Simulation summary

## Ba5Bi2O2 (P4/mmm), Se substituting for Bi (12-fold site), 1 in 8
rev-vdW-DF2 results
remark: doubtful: it includes the strain energy of another functional's geometry
substitution energy E_sub: -0.69 eV

## NiAu2Zn, (110) thin film, ~8 Å thick, outermost Au replaced by Ag
rev-vdW-DF2 results
N(E) within ~0.2 eV of E_F: 0.495 states/eV per atom